1. bare (111)-oriented nickel surface, ordered monolayer of the thiol C10H5F17S (R-SH → RS* + ½ H2, R = 1H,1H,2H,2H-perfluorodecyl), 2.75 molecules/nm², 1 per cell: BEEF-vdW on rev-vdW-DF2 geometries (remark: not checked against measurements) per-molecule reaction energy ΔE_r (from the uncoated surface and gaseous reactant, ΔE_r < 0 favorable) -2.12 eV, Φ_bare 5.28 eV
2. bare Co(0001), ordered monolayer of the carboxylic acid C19H38O2 (R-COOH → RCOO* + ½ H2, R = octadecyl), 5.44 molecules per nm², 2 per cell: optB88-vdW on rev-vdW-DF2 geometries (remark: not checked against measurements) per-molecule reaction energy ΔE_r (from the uncoated surface and gaseous reactant, ΔE_r < 0 favorable) -3.22 eV
3. adsorbate-free RuAl(110), ordered monolayer of the phosphonic acid C6H7O3P (R-PO(OH)2 → RPO3* + H2, R = phenyl), 3.19 molecules/nm², 2 per cell: BEEF-vdW on rev-vdW-DF2 geometries (remark: not checked against measurements; r2SCAN+rVV10's magnetism here may be an artefact; the molecules pull a cation off the surface, and may etch it) per-molecule reaction energy ΔE_r (from the uncoated surface and gaseous reactant, ΔE_r < 0 favorable) -2.41 eV
4. uncovered (10-10) surface of hexagonal wurtzite-type ZnO, ordered monolayer of the carboxylic acid C12H24O2 (R-COOH → RCOO* + H*, R = undecyl, H* on a surface anion), 3.98 molecules/nm², 2 per cell: optB88-vdW on rev-vdW-DF2 geometries (remark: not checked against measurements) per-molecule reaction energy ΔE_r (from the uncoated surface and gaseous reactant, ΔE_r < 0 favorable) -3.37 eV
5. hydroxylated rutile SnO2(110), with 4.7 terminal OH and 4.7 bridging OH per nm², ordered monolayer of the aminosilane C14H16F17NSi (O-H* + R-SiMe2(NMe2) → O-SiMe2R* + HNMe2, R = 1H,1H,2H,2H-perfluorodecyl), 2.33 molecules/nm², 1 per cell: BEEF-vdW on rev-vdW-DF2 geometries (remark: not checked against measurements; sensitive to the slab's thickness) per-molecule reaction energy ΔE_r (from the uncoated surface and gaseous reactant, ΔE_r < 0 favorable) -1.37 eV
6. clean β-Ga2O3(010), ordered monolayer of the amine C4H11N (R-NH2 → RNH2*, R = butyl), 4.37 molecules/nm², 3 per cell: rev-vdW-DF2 (remark: not checked against measurements; the uncoated surface has a lower, rebuilt form; includes a rearrangement of the surface) per-molecule reaction energy ΔE_r (from the uncoated surface and gaseous reactant, ΔE_r < 0 favorable) -1.86 eV, reaction energy per unit area relative to the uncoated surface and gas-phase molecules (negative = favorable) -8.1 eV/nm²
7. bare (111)-oriented aluminum surface, ordered monolayer of the carboxylic acid C3H6O2 (R-COOH → RCOO* + ½ H2, R = ethyl), 3.63 molecules/nm², 1 per cell: optB88-vdW on rev-vdW-DF2 geometries (remark: not checked against measurements; a thicker slab binds a little more weakly) per-molecule reaction energy ΔE_r (from the uncoated surface and gaseous reactant, ΔE_r < 0 favorable) -2.07 eV
8. bare tetragonal SrTiO3(001), SrO-ended, ordered monolayer of the alcohol C10H5F17O (R-OH → RO* + H*, R = 1H,1H,2H,2H-perfluorodecyl, H* on a surface anion), 2.2 molecules/nm², 2 per cell: r2SCAN+rVV10 on rev-vdW-DF2 geometries (remark: not checked against measurements) per-molecule reaction energy ΔE_r (from the uncoated surface and gaseous reactant, ΔE_r < 0 favorable) -2.45 eV
9. bare (110)-oriented tantalum surface, ordered monolayer of the alkyne C6H10 (R-C≡CH → RCC* + ½ H2, R = butyl), 3.72 molecules/nm², 2 per cell: BEEF-vdW on rev-vdW-DF2 geometries (remark: not checked against measurements) per-molecule reaction energy ΔE_r (from the uncoated surface and gaseous reactant, ΔE_r < 0 favorable) -3.78 eV, Φ_bare 5.01 eV
10. adsorbate-free TiN(100), ordered monolayer of the sulfonic acid C8H18O3S (R-SO3H → RSO3* + ½ H2, R = octyl), 3.74 molecules/nm², 1 per cell: optB88-vdW on rev-vdW-DF2 geometries (remark: not checked against measurements) per-molecule reaction energy ΔE_r (from the uncoated surface and gaseous reactant, ΔE_r < 0 favorable) -3.64 eV
11. bare (111)-oriented gold surface, ordered monolayer of the carboxylic acid C11H5F17O2 (R-COOH → RCOO* + ½ H2, R = 1H,1H,2H,2H-perfluorodecyl), 2.29 molecules/nm², 1 per cell: optB88-vdW on rev-vdW-DF2 geometries (remark: not checked against measurements; without the herringbone reconstruction) per-molecule reaction energy ΔE_r (from the uncoated surface and gaseous reactant, ΔE_r < 0 favorable) -0.84 eV
12. adsorbate-free NiAl(110), ordered monolayer of the phosphonic acid C12H24F3O3P (R-PO(OH)2 → RPO3H* + ½ H2, R = 12,12,12-trifluorododecyl), 3.46 molecules/nm², 2 per cell: BEEF-vdW on rev-vdW-DF2 geometries (remark: not checked against measurements) per-molecule reaction energy ΔE_r (from the uncoated surface and gaseous reactant, ΔE_r < 0 favorable) -2.93 eV, Φ_bare 4.91 eV
13. adsorbate-free AlN(10-10), ordered monolayer of the sulfonic acid C18H38O3S (R-SO3H → RSO3* + H*, R = octadecyl, H* on a surface anion), 4.32 molecules/nm², 2 per cell: BEEF-vdW on rev-vdW-DF2 geometries (remark: not checked against measurements) per-molecule reaction energy ΔE_r (from the uncoated surface and gaseous reactant, ΔE_r < 0 favorable) -5.20 eV
14. adsorbate-free ZrN(100), ordered monolayer of the phosphonic acid C12H27O3P (R-PO(OH)2 → RPO3H* + ½ H2, R = dodecyl), 4.77 molecules/nm², 1 per cell: rev-vdW-DF2 (remark: not checked against measurements) per-molecule reaction energy ΔE_r (from the uncoated surface and gaseous reactant, ΔE_r < 0 favorable) -4.77 eV, reaction energy per unit area relative to the uncoated surface and gas-phase molecules (negative = favorable) -22.8 eV/nm², Φ_bare 2.73 eV
15. bare (111)-oriented rhodium surface, ordered monolayer of the carboxylic acid C13H10O2 (R-COOH → RCOO* + ½ H2, R = biphenyl-4-yl), 3.22 molecules/nm², 1 per cell: BEEF-vdW on rev-vdW-DF2 geometries (remark: not checked against measurements) per-molecule reaction energy ΔE_r (from the uncoated surface and gaseous reactant, ΔE_r < 0 favorable) -0.99 eV, Φ_bare 5.37 eV
16. hexagonal La2O3, clean (0001) surface, ordered monolayer of the phosphonic acid C10H6F17O3P (R-PO(OH)2 → RPO3H* + H*, R = 1H,1H,2H,2H-perfluorodecyl, H* on a surface anion), 2.49 molecules/nm², 1 per cell: r2SCAN+rVV10 on rev-vdW-DF2 geometries (remark: not checked against measurements; protons moved, so the layer isn't quite the equation's product; includes a rearrangement of the surface) per-molecule reaction energy ΔE_r (from the uncoated surface and gaseous reactant, ΔE_r < 0 favorable) -4.70 eV
17. bare Ag(111), ordered monolayer of the phosphonic acid C11H25O4P (R-PO(OH)2 → RPO3H* + ½ H2, R = 11-hydroxyundecyl), 3.47 molecules per nm², 1 per cell: BEEF-vdW on rev-vdW-DF2 geometries (remark: not checked against measurements) per-molecule reaction energy ΔE_r (from the uncoated surface and gaseous reactant, ΔE_r < 0 favorable) -1.48 eV, Φ_bare 4.68 eV
18. Si(110) with every atop Si site capped by one H atom, ordered monolayer of the alkyne C20H38 (Si-H* + R-C≡CH → Si-CH=CHR*, R = octadecyl), 3.19 molecules/nm², 2 per cell: r2SCAN+rVV10 on rev-vdW-DF2 geometries (remark: not checked against measurements) per-molecule reaction energy ΔE_r (from the uncoated surface and gaseous reactant, ΔE_r < 0 favorable) -3.59 eV
19. adsorbate-free RuO2(110), ordered monolayer of the sulfonic acid C8H18O3S (R-SO3H → RSO3* + H*, R = octyl, H* on a surface anion), 3.4 molecules/nm², 2 per cell: optB88-vdW on rev-vdW-DF2 geometries (remark: not checked against measurements; r2SCAN+rVV10's magnetism here may be an artefact; without spin, though the layer may be magnetic) per-molecule reaction energy ΔE_r (from the uncoated surface and gaseous reactant, ΔE_r < 0 favorable) -3.52 eV
20. bare rutile TiO2(110), ordered monolayer of the thiol C6HF5S (R-SH → RS* + H*, R = pentafluorophenyl, H* on a surface anion), 2.09 molecules per nm², 2 per cell: BEEF-vdW on rev-vdW-DF2 geometries (remark: not checked against measurements; sensitive to the slab's thickness) per-molecule reaction energy ΔE_r (from the uncoated surface and gaseous reactant, ΔE_r < 0 favorable) -0.85 eV
21. bare Ru(10-10), ordered monolayer of the carboxylic acid C9H18O2 (R-COOH → RCOO* + ½ H2, R = octyl), 3.49 molecules per nm², 2 per cell: BEEF-vdW on rev-vdW-DF2 geometries (remark: not checked against measurements) per-molecule reaction energy ΔE_r (from the uncoated surface and gaseous reactant, ΔE_r < 0 favorable) -2.01 eV, Φ_bare 4.95 eV
22. H/Ge(100)-(2×1) (1 H on each dimer atom), ordered monolayer of the alkene C8H7F9 (Ge-H* + R-CH=CH2 → Ge-CH2CH2R*, R = 1H,1H,2H,2H-perfluorohexyl), 3.13 molecules/nm², 2 per cell: BEEF-vdW on rev-vdW-DF2 geometries (remark: not checked against measurements) per-molecule reaction energy ΔE_r (from the uncoated surface and gaseous reactant, ΔE_r < 0 favorable) -1.63 eV
23. bare (111)-oriented copper surface, ordered monolayer of the alcohol C10H5F17O (R-OH → RO* + ½ H2, R = 1H,1H,2H,2H-perfluorodecyl), 3.64 molecules/nm², 2 per cell: r2SCAN+rVV10 on rev-vdW-DF2 geometries (remark: not checked against measurements) per-molecule reaction energy ΔE_r (from the uncoated surface and gaseous reactant, ΔE_r < 0 favorable) -1.25 eV, Φ_bare 4.93 eV
24. bare CoSi2(111), ending in a Si-Co-Si trilayer, ordered monolayer of the thiol C12H26S (R-SH → RS* + ½ H2, R = dodecyl), 3.28 molecules per nm², 2 per cell: r2SCAN+rVV10 on rev-vdW-DF2 geometries (remark: not checked against measurements) per-molecule reaction energy ΔE_r (from the uncoated surface and gaseous reactant, ΔE_r < 0 favorable) -2.45 eV, Φ_bare 5.34 eV